Simulation summary

- the aqueous cleavage of the Si-H bond of SiH2(GeH3)-H (a cluster model of SiGe) by OH⁻ with N(CH3)4⁺, 3 further explicit waters, etchant at 1 mol/L, its parts already together, an alternative to the lowest path found, associative path: LC-ωPBE-D3(BJ)/SMD//B3LYP-D4 (remark: this method missed its lab check) Gibbs energy barrier at 25 °C (largest rise from the reactants or any minimum reached first) 73.3 kJ/mol
- (110) face of zinc-blende ZnS covered with one H2S per outermost zinc atom, with one in three molecules dissociated into SH and H, band of the S-H stretch of hydrogen-bonded SH2 bonded to Zn (the higher in wavenumber of 2 such; one mode per cell), cell covering 1.2 square nanometres: r2SCAN+rVV10 harmonic wavenumber 2259 cm-1, harmonic wavenumber with D in place of H 1624 cm-1
- SiO2 on Si(111), O atom (bonded to 2 Si at 1.61 to 1.62 Å with an angle of 124°; 3.4 Å from the defect's centre; 5.8 Å into the amorphous SiO2 from the interface) at an O vacancy (charge 0; 2.5 Å into the amorphous SiO2 from the interface) in a stack: HSE06 (remark: one small model of the interface) intrinsic-atomic-orbital (IAO) charge of O (ground state) -0.91 e
- clean AlSb(110), reaction GaCl3(g) → GaCl2* + Cl* (dissociative adsorption; GaCl2 goes to the Sb atom and Cl to the Al atom) at two bonded surface atoms (bare Al and bare Sb), 1.61 nm² cell: r2SCAN+rVV10 (remark: the saddle may be that of another motion) Ga-Sb distance at the transition state (a bond that the reaction forms) 2.56 Å, Cl-Al distance at the transition state (a bond that the reaction forms) 2.14 Å, Ga-Cl distance at the transition state (a bond that the reaction breaks) 4.03 Å, lower bound on the transition state's imaginary frequency 25 cm-1
- N on O's site near the interface of Al2O3 on Al0.25Ga0.75N(0001), 1.0 Å into the amorphous Al2O3 from interface 1, the Ga face, (0001), of Al0.25Ga0.75N against Al2O3, at a site bonded to 2 Al + 1 Ga: HSE06 (remark: one site in one model) net spin moment (charge state 0) 1 μB, length of the N atom's shortest bond, to Al (charge state 0) 1.909 Å, intrinsic atomic orbital (IAO) charge of the N atom (charge state 0) -0.67 e, largest Hirshfeld spin of one atom, on N (charge state 0) 0.78 μB
- dipolar dissociation (DD) channel e⁻ + Ru(PF3)5 → [PF3]⁻ + [Ru(PF3)4]⁺ + e⁻ (gas phase): r2SCAN-D4//ωB97X-D3(BJ) (remark: not checked against measurements; the double hybrid and the other functionals disagree) thermochemical threshold energy at 0 K 9.58 eV
- substitutional scandium (Sc_Hf) near the interface in an amorphous HfO2-on-SiO2 stack, both layers amorphous, within a-HfO2, 0.0 Å beyond interface 2, first shell of 7 O: HSE06 (remark: one site in one model) net spin moment (charge state -1) 0.00 μB, length of the Sc atom's shortest bond, to O (charge state -1) 2.016 Å, intrinsic atomic orbital (IAO) charge of the Sc atom (charge state -1) 1.45 e
- amorphous In-Ga-O with In:Ga = 1:1, In atom (bonded to 6 O; 3.00 Å from the defect) at an O vacancy holding one H (charge -1; as H on metal; the missing O was bonded to 1 In and 2 Ga; nearest metals Ga at 1.6 Å, Ga at 1.6 Å, In at 2.3 Å, In at 3.4 Å and Ga at 3.6 Å): LAK on r2SCAN geometries (remark: such values missed their lab check, which had only other elements; a learned potential made the glass; metals trap two of the electrons, and in HSE06 such forms are almost never as stable as charge +1) quadrupole coupling C_Q of ¹¹⁵In -234 MHz
- isolated slab with 5 metal-atom layers built from bulk ferroelectric Pca21 HfO2 in the (111) orientation, polar axis ∥ c, surface O-to-F exchange (2 F per O) at a coverage of 2 exchanged O per 45 Å² on each face: LDA on r2SCAN+rVV10 geometries (remark: not checked against measurements; includes the effect of the field from its faces' net charge) excess energy per surface area (mean of both faces, relative to the crystal and free HF and H2O at 0 K) 0.096 J/m²
- reaction SiH3CH3* → CH3* + SiH3* on Si-terminated PtSi(011) (axes b < a < c) precovered with 4.4 PF3 per nm², 1.58 nm² of surface per periodic cell: rev-vdW-DF2 (remark: counts from the reactant's rearranged layer; the search may have missed a lower arrangement of the layer) C-Si distance in the transition state (breaking bond) 2.28 Å, magnitude of the transition state's imaginary frequency (rigid slab) 271 cm-1, net Bader charge on the adsorbate in the transition state 0.04 e, zero-point correction to the forward barrier 0.00 eV
- otherwise clean InAs(110) surface, reaction PH3(g) + CH3* → PH2* + CH4(g) (exchange with a surface group; the molecule's H atom bonds to the surface group's C atom, and the rest of the molecule stays on the surface) at a surface In atom, adjacent As-H group, surface supercell of 1.57 nm²: transition-state theory on ωB97M-V//r2SCAN+rVV10 (remark: not checked against measurements) log10 of the rate of crossing the barrier in s⁻¹ (from the gas at 1 Torr, per free site, 400 °C) -2.3, log10 of the rate of crossing the barrier in s⁻¹ (from the gas at 1 Torr, per free site, 550 °C) -1.5, log10 of the rate of crossing the barrier in s⁻¹ (from the gas at 1 Torr, per free site, 700 °C) -0.9, log10 of the rate constant of crossing the barrier in s⁻¹ (from the adsorbed state, 400 °C) 2.4, log10 of the rate constant of crossing the barrier in s⁻¹ (from the adsorbed state, 550 °C) 4.1, log10 of the rate constant of crossing the barrier in s⁻¹ (from the adsorbed state, 700 °C) 5.2
- amorphous SiC:H with a hydrogen content of 42 at.% (simulation cell Si40C44H60), reaction Si-CH3 + H2S → Si-SH + CH4 of one molecule with one Si-CH3 bond, one 1.88-Å bond chosen as typical, the Si under attack bonded to 4 C, the departing C to 3 H and 1 Si at 106°, 108° and 120° to that bond, molecule next to it, not yet reacted: r2SCAN+rVV10 (remark: the glass is a bond-switching model) distance from the attacked Si to the leaving C 1.89 Å, distance from the attacked Si to the molecule's S 3.69 Å, distance from the molecule's S to the transferred H 1.34 Å, distance from the leaving C to the transferred H 3.00 Å
- cubic B1 N1 in F-43m, #216, B_i defect, Cs configuration, almost C2v, q = -1: RPBE at r2SCAN's lattice bond length B-N (at the defect) 1.326 Å
- 4H-SiC, Be_Si defect, 4H polytype, charge -2, C3v symmetry, local vibrational mode: the 3rd highest of 3, mostly of atoms other than the defect's Be, 2-fold degenerate, in a phonon gap: PBEsol at r2SCAN's lattice (remark: its lab check passed, but had no case like this) harmonic wavenumber 662 cm-1
- amorphous Ga-Zn oxide (Ga:Zn = 5:1), O atom (bonded to 2 Ga and 1 Zn; 2.85 Å from the defect) at interstitial H (charge -1; as a hydroxyl; nearest metals Ga at 2.3 Å, Ga at 2.4 Å, Ga at 2.6 Å, Ga at 2.7 Å and Zn at 3.1 Å): r²SCAN (remark: not checked against measurements; a learned potential made the glass; metals trap two of the electrons; without the cell's charged background, about 0.2 eV higher per unit of positive charge; with the core hole its sign may differ) initial-state O 1s binding-energy shift (relative to its element's mean in the defect-free film) -0.79 eV, initial-state O 1s binding-energy shift (relative to the same atom without the defect) -0.25 eV
- tetragonal Al3 Ru2 in I4/mmm, #139, vacancy-assisted manganese migration, substitutional on the Ru site, paired with V_Ru: RPBE on r2SCAN geometries (remark: not checked against measurements) solute-vacancy binding energy (positive if they attract) 0.04 eV